GaHCl₂ [C2/c] | r²SCAN+rVV10 shifted to the HSE06 gap | n (λ = 589 nm, E at 28° to c): 1.75 | n (E ∥ b, λ = 589 nm): 1.77 | n (λ = 589 nm, E at 24° to a): 1.78
Ti₂W₃As₄ [Cm] | r²SCAN | volume-normalized absorption cross section of a small nanosphere in water (400–700 nm): 13 μm²/μm³ | volume-normalized absorption cross section of a small nanosphere in water (700–1350 nm): 4.7 μm²/μm³
Ca₂MnAlS₅ [Cmc2₁] | r²SCAN | Mn 3d orbital occupancy per atom: 5.3 | centroid of the occupied Mn 3d PDOS (E_VBM = 0): -3.22 eV | Al 3p orbital occupancy per atom: 1.7 | S 3p orbital occupancy per atom: 5.0 | centroid of the occupied S 3p PDOS (E_VBM = 0): -2.80 eV
Y₄ScSe₇ [Cm] | r²SCAN+rVV10 | mean Y Bader volume: 15.3 Å3 | mean Sc Bader volume: 11.2 Å3 | mean Se Bader volume: 32.2 Å3
Ce₃Si₆N₁₁ [P4bm] | r²SCAN | band gap pressure coefficient: -16.6 meV/GPa | calculated ∂Eg/∂(ln V): 2.64 eV | calculated direct band gap deformation potential ∂Eg,dir/∂ln V: 2.64 eV | d ln M/d ln V: 0.12 | inverse volume compressibility: 160 GPa
IrBrF2 [C2/m] | r²SCAN+rVV10 shifted to the HSE06 gap | n (λ = 589 nm, E at 30° to c): 1.86 | n (λ = 589 nm, E at 39° to a): 2.15 | n (E ∥ b, λ = 589 nm): 2.32
Sr₆Bi₂ON [Fm3̄m] | r²SCAN+rVV10 | ε2 at 0.5 eV excluding the intraband (Drude) term: 20 | ε2 at 0.75 eV excluding the intraband (Drude) term: 3.5 | ε2 at 1 eV excluding the intraband (Drude) term: 2.3 | ε2 at 1.25 eV excluding the intraband (Drude) term: 3.8 | ε2 at 1.5 eV excluding the intraband (Drude) term: 2.5 | ε2 at 2 eV excluding the intraband (Drude) term: 0.31
RbFe₃P₃O₈F₆ [C2/c] | HSE | calculated direct band gap: 3.83 eV